First-principles data

Formula, Space group, Case, Theory, Remark, "Equilibrium activation energy of diffusion by Nb vacancies, from its most stable site (Nb-rich) [eV]", "Equilibrium activation energy of diffusion by Nb vacancies, from its most stable site (N-rich) [eV]"
Nb2N, "P-31m, no. 162", "Os impurity, chemical-potential range limited by precipitation of the pure elements or by vacancies forming spontaneously, without other compounds as competing phases", r2SCAN meta-GGA, this method missed its lab check, 5.46, 3.88
NbN, "P-6m2, no. 187", "La impurity, chemical-potential range limited by precipitation of the pure elements or by vacancies forming spontaneously, without other compounds as competing phases", optB86b-vdW on r2SCAN geometries, the same calculation in r2SCAN missed its lab check, 5.65, 2.98